Computed values

HISS predicts that missing O atom near the interface of an Al2O3 film on GaN(0001) (Al2O3/GaN interface #1 (Ga-polar, (0001)), 0.8 Å on the amorphous Al2O3 side) (remark: one site in one model; a lower structure may be missing; the same calculation in HSE06 missed its lab check) has an E(+2/0) − EV, with EV of GaN of 2.47 eV. HISS predicts that a Ga dangling bond (backed by three N) with added H near the interface of SiO2 on the polar faces of GaN (in the GaN, 0.7 Å away from interface 1 with SiO2, gallium face (0001)) (remark: one site in one model; a metastable level in HSE06; a lower structure may be missing; the passivant doesn't stay bonded at the defect; the defect moves or rebonds away from this site; its depth differs with its charge; the same calculation in HSE06 missed its lab check) has an E(+2/+1) − EV, with EV of GaN of 2.87 eV.